Calculated properties

Within r2SCAN+U, Li<sub>6</sub>Cr<sub>2</sub>O<sub>7</sub> (P-1) is found to have a mean Bader basin volume (Li) of 3.0 Å³, a mean Bader basin volume (Cr) of 6.8 Å³ and a mean Bader basin volume (O) of 14.2 Å³. LaRhPdGa<sub>2</sub> (I-4m2) was studied in r2SCAN meta-GGA, where its mean Bader basin volume (La) equals 22.0 Å³, its mean Bader basin volume (Rh) equals 20.6 Å³, its mean Bader basin volume (Pd) equals 20.0 Å³ and its mean Bader basin volume (Ga) equals 16.5 Å³. Within r2SCAN meta-GGA, La12Ga9Ge11 (Amm2) is found to have a mean Bader basin volume (La) of 23.7 Å³, a mean Bader basin volume (Ga) of 22.7 Å³ and a mean Bader basin volume (Ge) of 25.9 Å³. Ca2Pt3Si5 (Ibam) was studied in r2SCAN meta-GGA, where its mean Bader basin volume (Ca) equals 12.8 Å³, its mean Bader basin volume (Pt) equals 24.8 Å³ and its mean Bader basin volume (Si) equals 14.4 Å³. La2Y2Pt3 (I213) was studied in r2SCAN meta-GGA, where its mean Bader basin volume (La) equals 22.3 Å³, its mean Bader basin volume (Y) equals 16.4 Å³ and its mean Bader basin volume (Pt) equals 33.7 Å³. Within r2SCAN meta-GGA, ScWC<sub>2</sub> (P6<sub>3</sub>/mmc) is found to have a mean Bader basin volume (Sc) of 8.7 Å³, a mean Bader basin volume (W) of 11.8 Å³ and a mean Bader basin volume (C) of 11.9 Å³. ZrSe<sub>3</sub> (Cmcm) was studied in r2SCAN+rVV10, where its mean Bader basin volume (Zr) equals 13.2 Å³ and its mean Bader basin volume (Se) equals 28.2 Å³. Within r2SCAN meta-GGA, ScHfIrZn (F-43m) is found to have a mean Bader basin volume (Sc) of 10.3 Å³, a mean Bader basin volume (Hf) of 14.2 Å³, a mean Bader basin volume (Ir) of 28.3 Å³ and a mean Bader basin volume (Zn) of 17.1 Å³. MgIr<sub>2</sub>Al<sub>2</sub> (P4/mbm) was studied in r2SCAN meta-GGA, where its mean Bader basin volume (Mg) equals 6.2 Å³, its mean Bader basin volume (Ir) equals 29.3 Å³ and its mean Bader basin volume (Al) equals 5.4 Å³. Within r2SCAN meta-GGA, V<sub>2</sub>Mo<sub>6</sub>Al (C2/m) is found to have a mean Bader basin volume (V) of 11.2 Å³, a mean Bader basin volume (Mo) of 17.0 Å³ and a mean Bader basin volume (Al) of 10.3 Å³. BiTaO<sub>4</sub> (C2/c) was studied in r2SCAN meta-GGA, where its mean Bader basin volume (Bi) equals 19.8 Å³, its mean Bader basin volume (Ta) equals 9.3 Å³ and its mean Bader basin volume (O) equals 16.3 Å³. NbCrMnAl (F-43m) was studied in r2SCAN meta-GGA, where its mean Bader basin volume (Nb) equals 15.3 Å³, its mean Bader basin volume (Cr) equals 14.1 Å³, its mean Bader basin volume (Mn) equals 15.9 Å³ and its mean Bader basin volume (Al) equals 10.3 Å³. Rb<sub>4</sub>TlNi<sub>3</sub>F<sub>12</sub> (Im-3m) was studied in r2SCAN+U, where its mean Bader basin volume (Rb) equals 23.1 Å³, its mean Bader basin volume (Tl) equals 17.9 Å³, its mean Bader basin volume (Ni) equals 9.0 Å³ and its mean Bader basin volume (F) equals 13.8 Å³. Within r2SCAN+rVV10, Mn<sub>3</sub>Cr<sub>3</sub>Te<sub>8</sub> (R-3m) is found to have a mean Bader basin volume (Mn) of 15.8 Å³, a mean Bader basin volume (Cr) of 12.5 Å³ and a mean Bader basin volume (Te) of 37.0 Å³. NbPd<sub>14</sub>In (P4/mmm) was studied in r2SCAN meta-GGA, where its mean Bader basin volume (Nb) equals 12.5 Å³, its mean Bader basin volume (Pd) equals 15.6 Å³ and its mean Bader basin volume (In) equals 13.9 Å³. ZnNi4O5 (Immm) was studied in r2SCAN+U, where its mean Bader basin volume (Zn) equals 8.2 Å³, its mean Bader basin volume (Ni) equals 8.4 Å³ and its mean Bader basin volume (O) equals 10.2 Å³. ScFe4Sb12 (Im-3) was studied in r2SCAN meta-GGA, where its mean Bader basin volume (Sc) equals 14.5 Å³, its mean Bader basin volume (Fe) equals 13.3 Å³ and its mean Bader basin volume (Sb) equals 26.4 Å³. Mn<sub>4</sub>CrS<sub>8</sub> (R-3m) was studied in r2SCAN meta-GGA, where its mean Bader basin volume (Mn) equals 9.6 Å³, its mean Bader basin volume (Cr) equals 9.9 Å³ and its mean Bader basin volume (S) equals 23.8 Å³. Within r2SCAN+rVV10, Ag<sub>3</sub>SnTe<sub>4</sub> (Pmn2<sub>1</sub>) is found to have a mean Bader basin volume (Ag) of 24.9 Å³, a mean Bader basin volume (Sn) of 26.5 Å³ and a mean Bader basin volume (Te) of 38.9 Å³. CaTe2 (I4/mcm) was studied in r2SCAN+rVV10, where its mean Bader basin volume (Ca) equals 14.7 Å³ and its mean Bader basin volume (Te) equals 39.1 Å³. Within r2SCAN+rVV10, Y<sub>2</sub>SbTe (R3m) is found to have a mean Bader basin volume (Y) of 17.6 Å³, a mean Bader basin volume (Sb) of 41.3 Å³ and a mean Bader basin volume (Te) of 42.2 Å³. CsSmSiS<sub>4</sub> (P2<sub>1</sub>2<sub>1</sub>2<sub>1</sub>) was studied in r2SCAN+rVV10, where its mean Bader basin volume (Cs) equals 38.1 Å³, its mean Bader basin volume (Sm) equals 17.8 Å³, its mean Bader basin volume (Si) equals 5.4 Å³ and its mean Bader basin volume (S) equals 31.8 Å³. Pd<sub>5</sub>Si (Cm) was studied in r2SCAN meta-GGA, where its mean Bader basin volume (Pd) equals 15.5 Å³ and its mean Bader basin volume (Si) equals 10.2 Å³. Within r2SCAN meta-GGA, monoclinic BaCO3 (P21/m) is found to have a mean Bader basin volume (Ba) of 24.4 Å³, a mean Bader basin volume (C) of 3.5 Å³ and a mean Bader basin volume (O) of 16.7 Å³.